Simulation summary

rhombohedral In4CaSb2 [No. 166] was studied in DFT-r2SCAN, where its electronic density of states near the Fermi level (within about 0.2 eV) equals 0.546 states/eV per atom.
Nb5Hf [C2/m] (-1.5% uniaxial strain along [100]) was studied in DFT-PBEsol, where its electronic density of states near the Fermi level (within about 0.2 eV) equals 1.499 states/eV per atom, its strain energy per atom equals 0.696 meV/atom and its uniaxial stress (tension positive) equals -1.036 GPa.
Sc2CuAl3 [R-3m] was studied in DFT-HSE06, where its electronic density of states near the Fermi level (within about 0.2 eV) equals 0.531 states/eV per atom.
cubic Co3Hf [No. 221] (cell parameters taken from HfIr3) was studied in DFT (LDA), where its electronic density of states near the Fermi level (within about 0.2 eV) equals 1.435 states/eV per atom, its mean Fermi speed equals 1.949 10⁵ m/s, its spin polarisation near the Fermi level equals -89.48 % and its largest local spin magnetic moment μ_spin equals 1.012 μB.
Within PBEsol+D3, tetragonal Cu4S3O [No. 121] (under 2.5 GPa pressure) is found to have an electronic density of states near the Fermi level (within about 0.2 eV) of 0.415 states/eV per atom.
orthorhombic Ag4CaP2 [No. 65] ((001)-plane biaxial strain: +0.8%) was studied in r²SCAN+D3(BJ)-ATM, where its electronic density of states near the Fermi level (within about 0.2 eV) equals 0.243 states/eV per atom, its strain energy per atom equals 0.925 meV/atom and its mean in-plane stress (negative in compression) equals 1.034 GPa.
tetragonal Al3Ru4Ti [No. 139] was studied in rVV10, where its electronic density of states near the Fermi level (within about 0.2 eV) equals 0.788 states/eV per atom.
hexagonal TaHfCSb [No. 186] was studied in DFT (LDA), where its electronic density of states near the Fermi level (within about 0.2 eV) equals 0.300 states/eV per atom.
trigonal W2TaHf2N5 [No. 156] was studied in r²SCAN+SOC, where its electronic density of states near the Fermi level (within about 0.2 eV) equals 0.310 states/eV per atom.
Within LAK, Mn2CoGa [F-43m] (+0.8% biaxial strain in the (111) plane) is found to have an electronic density of states near the Fermi level (within about 0.2 eV) of 0.532 states/eV per atom, a mean Fermi speed of 3.810 10⁵ m/s, a spin polarisation near the Fermi level of -27.04 % and a largest local spin magnetic moment μ_spin of 3.660 μB.
hexagonal Zr2CAs [No. 194] was studied in LAK, where its electronic density of states near the Fermi level (within about 0.2 eV) equals 0.468 states/eV per atom.
Within DFT-HSE06, Sc2CoIn [P4/mmm] (-1% biaxial strain in the (100) plane) is found to have an electronic density of states near the Fermi level (within about 0.2 eV) of 0.361 states/eV per atom, a spin polarisation near the Fermi level of -2.08 %, a largest local spin magnetic moment μ_spin of 1.821 μB, a strain energy per atom of 1.207 meV/atom and a mean in-plane stress (negative in compression) of -1.168 GPa.
Within HISS, Sc3GaO [Pm-3m] is found to have an electronic density of states near the Fermi level (within about 0.2 eV) of 0.514 states/eV per atom.
tetragonal Pd7V [No. 139] (under uniaxial strain of +2% in the [110] direction) was studied in r²SCAN+rVV10, where its electronic density of states near the Fermi level (within about 0.2 eV) equals 0.883 states/eV per atom.
Within DFT-HSE06, hexagonal NiGdAs [No. 194] (cell parameters taken from LaNiAs) is found to have an electronic density of states near the Fermi level (within about 0.2 eV) of 0.280 states/eV per atom, a spin polarisation near the Fermi level of 67.35 % and a largest local spin magnetic moment μ_spin of 7.126 μB.
tetragonal AuNi2MgN [No. 123] was studied in r²SCAN+rVV10, where its electronic density of states near the Fermi level (within about 0.2 eV) equals 0.653 states/eV per atom.
rhombohedral FeMn3Lu2 [No. 166] was studied in DFT-HSE06, where its electronic density of states near the Fermi level (within about 0.2 eV) equals 0.716 states/eV per atom, its spin polarisation near the Fermi level equals -29.77 % and its largest local spin magnetic moment μ_spin equals 4.246 μB.
tetragonal In2PdSc [No. 123] was studied in DFT (LDA) (remark: doubtful), where its electronic density of states near the Fermi level (within about 0.2 eV) equals 0.733 states/eV per atom.
Within DFT-PBEsol, CaRhSi3 [I4mm] is found to have an electronic density of states near the Fermi level (within about 0.2 eV) of 0.375 states/eV per atom, an arithmetic mean of the Voigt and Reuss shear moduli of 41.83 GPa, a modulus of elasticity (Hill average) of 111.6 GPa, a C11 of 143.6 GPa, a C12 of 85.09 GPa and a C13 of 93.12 GPa.
Hf4PtPd [P4/mmm] (-1.2% uniaxial strain along [001]) was studied in DFT-r2SCAN, where its electronic density of states near the Fermi level (within about 0.2 eV) equals 0.518 states/eV per atom, its strain energy per atom equals 0.820 meV/atom and its uniaxial stress (tension positive) equals -1.132 GPa.
cubic InBa3O [No. 221] was studied in DFT-HSE06, where its electronic density of states near the Fermi level (within about 0.2 eV) equals 0.809 states/eV per atom.
Within DFT-HSE06, B2 RhGa [Pm-3m] is found to have an electronic density of states near the Fermi level (within about 0.2 eV) of 0.237 states/eV per atom and a mean Fermi speed of 7.099 10⁵ m/s.
tetragonal Hg2ZrHf [No. 99] was studied in DFT-r2SCAN, where its electronic density of states near the Fermi level (within about 0.2 eV) equals 0.884 states/eV per atom and its mean Fermi speed equals 3.732 10⁵ m/s.
full-Heusler Ga2RhLi was studied in WC, where its electronic density of states near the Fermi level (within about 0.2 eV) equals 0.388 states/eV per atom and its mean Fermi speed equals 8.168 10⁵ m/s.
Within vdW-DF3-opt2, hexagonal TiZr2HfN4 [No. 187] is found to have an electronic density of states near the Fermi level (within about 0.2 eV) of 0.296 states/eV per atom.
Within r²SCAN+rVV10, PbSn [Pmna] is found to have an electronic density of states near the Fermi level (within about 0.2 eV) of 0.168 states/eV per atom.
Within DFT-PBEsol, monoclinic WNbSe4 [No. 10] is found to have an electronic density of states near the Fermi level (within about 0.2 eV) of 0.508 states/eV per atom.
orthorhombic Pt2Sc2Mg [No. 71] was studied in DFT-r2SCAN, where its electronic density of states near the Fermi level (within about 0.2 eV) equals 0.697 states/eV per atom, its unscreened plasma energy averaged over polarisation directions equals 4.306 eV and its direction-averaged resistivity scaling figure of merit (ρ0λ) equals 12.24 10⁻¹⁶ Ω m².
Within DFT-HSE06, V2CSn MAX phase is found to have an electronic density of states near the Fermi level (within about 0.2 eV) of 0.442 states/eV per atom.
cubic InZr3C [No. 221] was studied in DFT-r2SCAN, where its electronic density of states near the Fermi level (within about 0.2 eV) equals 0.461 states/eV per atom, its unscreened plasma energy averaged over polarisation directions equals 3.280 eV and its direction-averaged resistivity scaling figure of merit (ρ0λ) equals 19.09 10⁻¹⁶ Ω m².
tetragonal AuCuPt2 [No. 139] was studied in optB86b-vdW, where its electronic density of states near the Fermi level (within about 0.2 eV) equals 0.880 states/eV per atom and its mean Fermi speed equals 3.750 10⁵ m/s.
hexagonal Al3CuSc3Ge2 [No. 189] was studied in DFT-PBEsol (remark: doubtful), where its electronic density of states near the Fermi level (within about 0.2 eV) equals 0.538 states/eV per atom.